{"compound": "(10-10) AuYO2 surface", "space_group": "P63/mmc", "system": "6.1 Å thick film", "method": "HSE06@PBE", "calculated smallest direct gap [eV]": 3.768}
{"compound": "(1 0 0) Ni2PdCoFe2 surface", "space_group": "C2/m", "system": "7.5 Å thick film", "method": "DFT-PBEsol", "mean distance to the nearest neighbour [Å]": 2.387, "distance between the film's outermost nuclei [Å]": 6.005, "shortest distance between two atoms [Å]": 2.329}
{"compound": "(1 0 0) InAgBaP2 surface", "space_group": "C2/m", "system": "12.9 Å thick film", "method": "DFT-HSE06", "ionization potential [eV]": 3.8}
{"compound": "(1 0 0) RhIr2 surface", "space_group": "I4/mmm", "system": "6.7 Å thick film", "method": "DFT-r2SCAN", "density of states within about 0.2 eV of the Fermi level [states/eV per atom]": 1.525}
{"compound": "AlGa5N2P4", "space_group": "Cm", "system": "neutral N vacancy (site 1 of 2), 36-site supercell", "method": "DFT-r2SCAN", "mean outward shift of the defect site's first shell of neighbours [Å]": 0.059, "largest shift of a host atom [Å]": 0.495}
{"compound": "(0 1 0) Hg2Rb4O surface", "space_group": "C2/m", "system": "10.7 Å thick film", "method": "MACE-MPA-0 (machine-learned potential)", "surface energy [J/m²]": 0.1}
{"compound": "MnAu3", "space_group": "Fmmm", "system": "neutral Mn-on-Au antisite (site 1 of 3), 32-atom cell", "method": "DFT-PBEsol", "density of states within about 0.4 eV of the Fermi level [states/eV per atom]": 0.446, "spin polarisation near the Fermi level [%]": -4.31, "net spin moment of the cell [μB]": 3.834, "largest spin moment on one atom [μB]": 4.175}
{"compound": "(1 1 0) GaOsNbMg surface", "space_group": "F-43m", "system": "19.9 Å thick film", "method": "DFT-PBEsol", "calculated band gap [eV]": 0.0}
{"compound": "Al3IrNb2", "space_group": "P63/mmc", "method": "PBEsol+DMFT", "largest lasting moment of a d shell in the paramagnet [μB]": 0.077, "largest instantaneous moment of a d shell [μB]": 1.746, "mass enhancement of the quasiparticles": 1.078}
{"compound": "Al5InN5As", "space_group": "P3m1", "system": "substitutional Si impurity at the N site (site 1 of 5), 1/15 substitution", "method": "DFT-HSE06", "density of states within about 0.4 eV of the Fermi level [states/eV per atom]": 0.050}
{"compound": "Al2TaTi3N2", "space_group": "P3m1", "system": "substitutional C impurity at the N site (next to 3 Ta and 3 Ti), 1/8 substitution", "method": "DFT-PBEsol", "remark": "doubtful", "substitution energy [eV]": 1.2}
{"compound": "(1 0 0) IrV2WO8 surface", "space_group": "Imm2", "system": "9.8 Å thick film", "method": "EV93", "work function [eV]": 4.6}
{"compound": "Al2YLa", "space_group": "P4/mmm", "system": "substitutional Ga impurity at the Al site, 1/16 substitution", "method": "r2SCAN+SOC", "density of states within about 0.4 eV of the Fermi level [states/eV per atom]": 0.457}
{"compound": "SnGe5Si5C", "space_group": "Cm", "method": "GFN1-xTB (tight binding)", "remark": "doubtful: it includes the strain energy of another functional's geometry", "energy of mixing from Sn6Si5C and Ge6Si5C in the Cm structure [meV/atom]": -36.35}
{"compound": "PtSr2H6", "space_group": "Cmce", "system": "neutral Sr vacancy, 36 atoms per supercell, pure elements as reference", "method": "PET-OMat-S (machine-learned potential)", "formation energy [eV]": 4.8}
{"compound": "K2YSbTe4", "space_group": "P2/m", "system": "Bi substituting for Te (next to 2 Sb and 1 Y), 1 in 16", "method": "DFT-r2SCAN", "net spin moment of the cell [μB]": 1, "largest spin moment on one atom [μB]": 0.187}
{"compound": "Ga3In4Sb7", "space_group": "R3", "system": "substitutional Te impurity at the Sb site (site 2 of 3), 1/14 substitution", "method": "BEEF-vdW", "calculated gap between filled and empty levels [eV]": 0.000}
{"compound": "(0 1 0) Y3CeS6 surface", "space_group": "P21/m", "system": "7.8 Å thick film", "method": "DFT-PBEsol", "work function [eV]": 3.9}
{"compound": "Nb2WTaSi4P4", "space_group": "I4mm", "method": "r2SCAN+SOC", "density of states within about 0.4 eV of the Fermi level [states/eV per atom]": 0.216}
{"compound": "InAlN2", "space_group": "P4/mmm", "method": "DFT-r2SCAN", "volume [Å³ per atom]": 11}
{"compound": "Ga4CdP4S", "space_group": "Cm", "method": "DFT-r2SCAN", "volume [Å³ per atom]": 21}
{"compound": "Ga2MoTa3C2", "space_group": "P3m1", "method": "DFT-r2SCAN", "volume [Å³ per atom]": 14}
{"compound": "(1 0 0) NiMgO3 surface", "space_group": "Pnma", "system": "7.7 Å thick film", "method": "DFT-r2SCAN", "surface energy [J/m²]": 1.8}
{"compound": "CdNi4Lu", "space_group": "F-43m", "system": "neutral He at an interstitial site, 24 atoms per supercell, pure elements as reference", "method": "r2SCAN+rVV10", "formation energy [eV]": 3.8}
{"compound": "TiPtAu", "space_group": "I4mm", "system": "(110) surface, 7.1 Å film", "method": "DFT-r2SCAN", "work function [eV]": 4.7}
{"compound": "rock-salt HfC", "space_group": "Fm-3m", "system": "substitutional Ir impurity at the Hf site, 1/16 substitution", "method": "DFT (LDA)", "density of states within about 0.4 eV of the Fermi level [states/eV per atom]": 0.257}
{"compound": "(1 1 0) BiSn6Ni surface", "space_group": "C2/m", "system": "17.1 Å thick film", "method": "DFT-r2SCAN", "density of states within about 0.2 eV of the Fermi level [states/eV per atom]": 0.416}
{"compound": "(1 1 0) GaCuPdIr surface", "space_group": "F-43m", "system": "10.6 Å thick film", "method": "HISS", "calculated band gap [eV]": 0.0}
{"compound": "GaAl2Ir3Sr3Ba3", "space_group": "Cm", "method": "DFT-PBEsol", "mean distance from Ga to its 3 nearest neighbours [Å]": 2.512, "mean distance from Al to its 3 nearest neighbours [Å]": 2.481}
{"compound": "(0 1 0) Au3Ge2 surface", "space_group": "P-1", "system": "21.0 Å thick film", "method": "DFT-HSE06", "density of states within about 0.2 eV of the Fermi level [states/eV per atom]": 0.293}
{"compound": "ZnSrOTe", "space_group": "Cmc21", "method": "MACE-MPA-0+D3(BJ) (machine-learned potential)", "volume [Å³ per atom]": 23}
{"compound": "Al4GaAu3La2", "space_group": "P-4m2", "system": "neutral La vacancy, 30-site supercell", "method": "MS-PBEl", "density of states within about 0.4 eV of the Fermi level [states/eV per atom]": 0.455}